* h-BN (space group P63/mmc), B on N's site next to Mg on B's site, at the measured lattice, charge +2, spin 1/2, about Cs symmetry, nucleus: B with 3 N at 1.43 to 1.48 Å, 2.52 Å from the atom with the most spin, mean of 2 alike: HSE06 (remark: in a test radical the isotropic part was over 25% off the all-electron value) ¹¹B Fermi contact term A_iso 16.6 MHz, axial part b of the boron-11 hyperfine tensor (where A∥ = a + 2b) 1.57 MHz